When a Zn substitutional on Al in Al3Pt2Y (P-3m1, no. 164) (sublattice concentration 1/27) is calculated with HSE06 (remark: doubtful: it includes the strain energy of another functional's geometry), the substitution energy E_sub is 0.53 eV. We ran r2SCAN+D4 on the (001) surface of ZnO (Pbca) (8.4 Å film) and found that its E_surf is 1.41 J/m2.